First-principles data

With DFT-r2SCAN, we obtain for Lu2Ti2O7 in #12 an elastic constant (C46) of 15.8 GPa.

With DFT-r2SCAN, we obtain for La2AlCrS6 in #14 an electron mass (at 22° from [101]) of 0.88 m_e, an electron mass (along b) of 0.92 m_e and an electron mass (at 14° from [10−1]) of 2.3 m_e.

With DFT-r2SCAN, we obtain for La5Ag2Bi in #140 an electrons per atom (filled shells, La 5d) of 2.2, a band centre from the Fermi level (filled shells, La 5d) of -1.34 eV, an electrons per atom (filled shells, La 4f) of 0.1, a band centre from the Fermi level (filled shells, La 4f) of -1.23 eV, an electrons per atom (filled shells, Ag 4d) of 9.7 and a band centre from the Fermi level (filled shells, Ag 4d) of -5.14 eV.

With r2SCAN+rVV10, we obtain for YIn3Np2Te6 in #12 an energy of formation of -0.99 eV per atom.

With r2SCAN+U, we obtain for Sr3Mn2TcO9 in #164 a volume of 11.8 Å³ per atom.

Calculations on GaCrF3 in P-1 with r2SCAN+U+rVV10 yield a hole density of states mass of 1.3 m_e, an effective density of valence states at 300 K of 3.7e+19 per cm³ and a distance to the next valence band of its spin of 0.97 eV.

With DFT-r2SCAN, we obtain for Ti2V2Mo3 in #12 a mean Bader basin volume (Ti) of 11.3 Å³, a mean Bader basin volume (V) of 14.8 Å³ and a mean Bader basin volume (Mo) of 18.4 Å³.

With r2SCAN+U shifted to the HSE06 gap, we obtain for Sr3Co2NbO9 in #5 a theoretical onset above band gap of 0.00 eV, an onset of direct absorption at 10 per μm of 1.40 eV, a direct absorption at 589 nm of 22 per μm and an efficiency of an ideal solar cell 0.5 μm thick by direct absorption of 33.0 %.